DFT results

Calculations on the reaction HF(g) → HF(surface, split or whole) on amorphous HfO2 with 6.7 OH per nm², after adsorbing 5.0 HF per nm² (1.20 nm² cell) with r2SCAN+rVV10 (remark: not checked against measurements; a rebuilt layer, which a real surface needn't reach; one patch of a glass that a learned potential made) yield an integral reaction energy at this coverage, averaged from zero coverage of -1.49 eV and an avg. reaction energy, initial coverage 3.3 nm⁻², final coverage as stated of -1.35 eV. With HSE06//r2SCAN+rVV10, we obtain for the reaction O(surface) + 2 HF(g) → 2 F(surface) + H2O(g) on initially bare MgO(100), after replacing 5.7 O per nm² by 2 F each (cell area 1.41 nm²) (remark: not checked against measurements; a rebuilt layer, which a real surface needn't reach) an integral reaction energy at this coverage, averaged from zero coverage of -2.23 eV and an avg. reaction energy, initial coverage 2.8 nm⁻², final coverage as stated of -2.45 eV. Calculations on the reaction H2O(g) → O(surface) + H2(g) on MoS2 nanosheet one layer thick, carrying 2.9 O adatoms per square nanometre (cell area 1.40 nm²) with HSE06//r2SCAN+rVV10 (remark: not checked against measurements; this coverage is unstable against its neighbours, or a lower structure was missed) yield an integral reaction energy at this coverage, averaged from zero coverage of 2.32 eV. With r2SCAN+rVV10, we obtain for the reaction O(surface) + F2(g) → 2 F(surface) + 1/2 O2(g) on rearranged form of fluorinated wurtzite ZnO(10-10), with F, after replacing 1.5 O per nm² by 2 F each (1.34 nm² cell) (remark: not checked against measurements; a rebuilt layer, which a real surface needn't reach) an integral reaction energy at this coverage, averaged from zero coverage of -4.80 eV. With r2SCAN+rVV10, we obtain for the reaction OH(surface) + HF(g) → F(surface) + H2O(g) on (0001) surface of β-Si3N4 bearing 6.0 OH and 6.0 NH per nm², after 4.0 OH per nm² were replaced by F (cell area 1.50 nm²) (remark: not checked against measurements; the starting surface has a lower form) an integral reaction energy at this coverage, averaged from zero coverage of -0.40 eV and an avg. reaction energy, initial coverage 2.0 nm⁻², final coverage as stated of -0.39 eV. Calculations on the reaction 1/2 Cl2(g) → Cl(surface) on initially bare InP(110), after adsorbing 4.1 Cl per nm² (1.47 nm² cell) with rev-vdW-DF2//r2SCAN+rVV10 (remark: r2SCAN+rVV10 missed its lab check on metals; a rebuilt layer, which a real surface needn't reach) yield an integral reaction energy at this coverage, averaged from zero coverage of -1.85 eV and an avg. reaction energy, initial coverage 2.7 nm⁻², final coverage as stated of -2.10 eV. With rev-vdW-DF2//r2SCAN+rVV10, we obtain for the reaction 1/2 O2(g) → O(surface) on O adsorbed on clean TiN(100), coverage 5.6 nm⁻² (cell area 0.71 nm²) (remark: not checked against measurements; a rebuilt layer, which a real surface needn't reach) an integral reaction energy at this coverage, averaged from zero coverage of -3.13 eV and an avg. reaction energy, initial coverage 2.8 nm⁻², final coverage as stated of -3.37 eV. Calculations on the reaction Cl(surface) + HF(g) → F(surface) + HCl(g) on partially F-substituted Si(100)-(2×1):Cl (one Cl per dimer atom, 1.7 Cl nm⁻² exchanged for F) (cell area 1.18 nm²) with HSE06//r2SCAN+rVV10 (remark: r2SCAN+rVV10 missed its lab check on metals) yield an integral reaction energy at this coverage, averaged from zero coverage of -0.21 eV and an avg. reaction energy, initial coverage 0.8 nm⁻², final coverage as stated of -0.21 eV. With r2SCAN+rVV10, we obtain for the reaction Cl(g) → Cl(surface) on initially bare RuAl(110), after adsorbing 16.0 Cl per nm² (1.00 nm² cell) (remark: this method missed its lab check; a rebuilt layer, which a real surface needn't reach; r2SCAN+rVV10's magnetism here may be an artefact) an integral reaction energy at this coverage, averaged from zero coverage of -3.24 eV. Calculations on the reaction 1/2 Br2(g) → Br(surface) on Br-adsorbed Al(111) (θ = 4.8 Br/nm², initially adsorbate-free surface) (cell area 0.83 nm²) with RPBE//r2SCAN+rVV10 (remark: r2SCAN+rVV10 missed its lab check; a rebuilt layer, which a real surface needn't reach) yield an integral reaction energy at this coverage, averaged from zero coverage of -1.45 eV and an avg. reaction energy, initial coverage 3.6 nm⁻², final coverage as stated of -1.53 eV. With r2SCAN+rVV10, we obtain for the reaction O(surface) + F2(g) → 2 F(surface) + 1/2 O2(g) on F-substituted m-ZrO2(-111), initially bare, with 1.5 O per nm² removed and 2 F added for each (cell area 1.33 nm²) (remark: not checked against measurements) an integral reaction energy at this coverage, averaged from zero coverage of -5.74 eV. With r2SCAN+rVV10, we obtain for the reaction 1/2 H2(g) → H(surface) on initially bare AlN(10-10), after adsorbing 2.2 H per nm² (0.93 nm² cell) (remark: not checked against measurements) an integral reaction energy at this coverage, averaged from zero coverage of -0.85 eV. Calculations on the reaction 1/2 H2(g) → H(surface) on H adsorbed on clean Ge(100)-p(2×2) with tilted dimers, 4.7 atoms/nm² (cell area 1.28 nm²) with rev-vdW-DF2//r2SCAN+rVV10 (remark: r2SCAN+rVV10 missed its lab check on metals) yield an integral reaction energy at this coverage, averaged from zero coverage of -0.44 eV and an avg. reaction energy, initial coverage 3.1 nm⁻², final coverage as stated of -0.48 eV. With rev-vdW-DF2//r2SCAN+rVV10, we obtain for the reaction O(surface) + 2 HCl(g) → 2 Cl(surface) + H2O(g) on initially bare α-Al2O3(0001), after replacing 2.9 O per nm² by 2 Cl each (1.37 nm² cell) (remark: not checked against measurements) an integral reaction energy at this coverage, averaged from zero coverage of -1.46 eV and an avg. reaction energy, initial coverage 0.7 nm⁻², final coverage as stated of -1.38 eV. With r2SCAN+rVV10, we obtain for the reaction HF(g) → HF(surface, split or whole) on Si0.5Ge0.5(100)-(2×1), with one H on each dimer atom, after adsorbing 4.9 HF per nm² (cell area 1.23 nm²) (remark: this method missed its lab check on metals; a rebuilt layer, which a real surface needn't reach; one random arrangement of the alloy) an integral reaction energy at this coverage, averaged from zero coverage of -1.27 eV and an avg. reaction energy, initial coverage 3.3 nm⁻², final coverage as stated of -1.16 eV. With rev-vdW-DF2//r2SCAN+rVV10, we obtain for the reaction O(surface) + 2 HF(g) → 2 F(surface) + H2O(g) on surface obtained from bare rutile TiO2(110) by removing 1.7 O per nm² and incorporating 2 F for every O lost (cell area 1.15 nm²) (remark: not checked against measurements; a rebuilt layer, which a real surface needn't reach; sensitive to the slab's thickness) an integral reaction energy at this coverage, averaged from zero coverage of -1.74 eV and an avg. reaction energy, initial coverage 0.9 nm⁻², final coverage as stated of -1.67 eV. With r2SCAN+rVV10, we obtain for the reaction HCl(g) → HCl(surface, split or whole) on β-Ga2O3(010) prehydroxylated to 5.8 terminal and 5.8 bridging OH per nm² and then covered with 5.8 adsorbed HCl per nm² (cell area 1.37 nm²) (remark: not checked against measurements; a rebuilt layer, which a real surface needn't reach) an integral reaction energy at this coverage, averaged from zero coverage of -1.24 eV and an avg. reaction energy, initial coverage 4.4 nm⁻², final coverage as stated of -1.09 eV. With r2SCAN+rVV10, we obtain for the reaction O(g) → O(surface) on initially bare W(110), after adsorbing 4.7 O per nm² (0.85 nm² cell) (remark: this method missed its lab check) an integral reaction energy at this coverage, averaged from zero coverage of -7.36 eV. Calculations on the reaction NH3(g) → N(surface) + 3/2 H2(g) on initially bare NiAl(110), after adsorbing 4.3 N per nm² (0.92 nm² cell) with rev-vdW-DF2//r2SCAN+rVV10 (remark: r2SCAN+rVV10 missed its lab check; a rebuilt layer, which a real surface needn't reach) yield an integral reaction energy at this coverage, averaged from zero coverage of 0.57 eV. With r2SCAN+rVV10, we obtain for the reaction 1/2 F2(g) → F(surface) on F-adsorbed Ru(0001) (θ = 15.9 F/nm², initially adsorbate-free surface) (cell area 0.76 nm²) (remark: this method missed its lab check) an integral reaction energy at this coverage, averaged from zero coverage of -2.93 eV and an avg. reaction energy, initial coverage 11.9 nm⁻², final coverage as stated of -2.23 eV. With RPBE//r2SCAN+rVV10, we obtain for the reaction I(g) → I(surface) on I-adsorbed Cu(100) (θ = 7.9 I/nm², initially adsorbate-free surface) (cell area 1.01 nm²) (remark: r2SCAN+rVV10 missed its lab check; a rebuilt layer, which a real surface needn't reach) an integral reaction energy at this coverage, averaged from zero coverage of -1.84 eV. With HSE06//r2SCAN+rVV10, we obtain for the reaction HF(g) → HF(surface, split or whole) on GaN(0001) with 5.7 × 10¹⁴ HF/cm² adsorbed on an initial termination of 75% Ga–OH and 25% Ga–H2O (cell area 1.05 nm²) (remark: not checked against measurements; a rebuilt layer, which a real surface needn't reach; the polar slab has an unscreened field; the starting surface has a lower form) an integral reaction energy at this coverage, averaged from zero coverage of -0.84 eV and an avg. reaction energy, initial coverage 3.8 nm⁻², final coverage as stated of -0.73 eV. With rev-vdW-DF2//r2SCAN+rVV10, we obtain for the reaction Cl(g) → Cl(surface) on initially bare Mo(110), after adsorbing 3.6 Cl per nm² (0.84 nm² cell) (remark: r2SCAN+rVV10 missed its lab check) an integral reaction energy at this coverage, averaged from zero coverage of -4.45 eV. With HSE06//r2SCAN+rVV10, we obtain for the reaction O(surface) + F2(g) → 2 F(surface) + 1/2 O2(g) on SiO2(0001) (α-quartz, initially bare, Si-O-Si terminated) after O → 2 F substitution at 3.5 sites/nm² (cell area 1.44 nm²) (remark: not checked against measurements; a rebuilt layer, which a real surface needn't reach) an integral reaction energy at this coverage, averaged from zero coverage of -4.66 eV. Calculations on the reaction O(surface) + F2(g) → 2 F(surface) + 1/2 O2(g) on initially clean a-InGaZnO4 after O → 2 F exchange at 3.4 O sites per nm² (cell area 1.16 nm²) with r2SCAN+rVV10 (remark: not checked against measurements; a rebuilt layer, which a real surface needn't reach; one patch of a glass that a learned potential made) yield an integral reaction energy at this coverage, averaged from zero coverage of -5.20 eV. Calculations on the reaction OH(surface) + HCl(g) → Cl(surface) + H2O(g) on reconstructed hydroxylated hexagonal La2O3(0001) (OH-terminated) with 5.0 OH/nm² replaced by Cl (cell area 1.20 nm²) with HSE06//r2SCAN+rVV10 (remark: not checked against measurements; a rebuilt layer, which a real surface needn't reach) yield an integral reaction energy at this coverage, averaged from zero coverage of -0.93 eV and an avg. reaction energy, initial coverage 2.5 nm⁻², final coverage as stated of -0.78 eV. Calculations on the reaction HI(g) → I(surface) + 1/2 H2(g) on I-adsorbed Pt(111) (θ = 11.2 I/nm², initially adsorbate-free surface) (cell area 0.80 nm²) with r2SCAN+rVV10 (remark: this method missed its lab check; a rebuilt layer, which a real surface needn't reach; r2SCAN+rVV10's magnetism here may be an artefact) yield an integral reaction energy at this coverage, averaged from zero coverage of -1.04 eV. With r2SCAN+rVV10, we obtain for the reaction OH(surface) + HCl(g) → Cl(surface) + H2O(g) on hydroxylated rutile SnO2(110), with 4.7 terminal OH and 4.7 bridging OH per nm², after replacing 2.3 OH per nm² by Cl (cell area 1.29 nm²) (remark: not checked against measurements; sensitive to the slab's thickness) an integral reaction energy at this coverage, averaged from zero coverage of -0.35 eV and an avg. reaction energy, initial coverage 0.8 nm⁻², final coverage as stated of -0.33 eV.